{"formula": "Cl-terminated Si(001)-(2×1) with rebonded SB steps", "case": "reaction SiH2(g) + Cl* → SiH2Cl* (insertion in a surface bond) at a surface Si atom that is rebonded to a step, 4.73 nm² cell", "xc": "RPBE//r2SCAN+rVV10", "remark": "not checked against measurements; a structure isn't fully relaxed", "reactant adsorption energy (negative if bound) [eV]": -1.08, "product energy referenced to the separated reactants, at the energetically preferred site found [eV]": -2.36}